Calculated properties

At the optB88-vdW level, strontium tin zirconium oxide (Sr2SnZrO6) (I4/m) shows a CBM effective mass of 0.50 m0.
At the PBE level, m-hafnium oxide ((001) plane strained biaxially by +1.5%) shows a CBM effective mass of 1.34 m0.
At the PBEsol level, strontium zirconium hafnium oxide (Sr2ZrHfO6) (I4/m) shows a CBM effective mass of 0.66 m0.
According to PBEsol, defect chalcopyrite CdIn2Te4 (I-4) (+1.6% uniaxial strain along [001]) has a CBM effective mass of 0.08 m0. In experiments on unstrained CdIn2Te4 (I-4), the electron mass is 0.15 m_e (approximate, thermoelectric power).
At the PBE level, MgZn4O5 (R3m) (+4.5% biaxial strain in the (0001) plane) shows a CBM effective mass of 0.15 m0.
According to r2SCAN, lead silicide (PbSi9) (I-4) (+3.6% [110]/[001] shear strain) has a CBM effective mass of 0.32 m0.
According to PBE, rhombohedral aluminum carbide (R-3m) has a CBM effective mass of 0.35 m0.
At the PBE+D3(BJ) level, ordered Ge0.75Si0.25O2 (C2/m) (+2.25% [100] uniaxial strain) shows a CBM effective mass of 0.28 m0.
At the r2SCAN level, TaNbO5 (Pmc21) (-1.5% uniaxial strain along [100]) (remark: doubtful) shows a CBM effective mass of 0.72 m0.
According to PBEsol, strontium hafnium titanium oxide (Sr3HfTi2O9) (P4/mmm) ((100) plane strained biaxially by +0.5%) has a CBM effective mass of 0.61 m0.
According to PBE, zinc silicate phase II ((001) plane strained biaxially by +0.75%) has a CBM effective mass of 0.33 m0.
At the vdW-DF2 level, In2GaAlP4 (R3m) (-1.2% uniaxial strain along [11-20]) shows a CBM effective mass of 0.10 m0.
According to PBE, tantalum vanadium oxide (TaVO5) (P21/m) ((001) plane strained biaxially by +1.2%) has a CBM effective mass of 2.62 m0.
According to GLLB-SC, MgCdZnO3 (P3m1) has a CBM effective mass of 0.26 m0.
At the MS2 level, lead hafnium titanium oxide (Pb2HfTiO6) (Pmm2) ((001) plane strained biaxially by -0.8%) shows a CBM effective mass of 0.32 m0.
According to PBE, yttrium gallium aluminum nitride (Y6GaAlN8) (P3m1) has a CBM effective mass of 0.39 m0.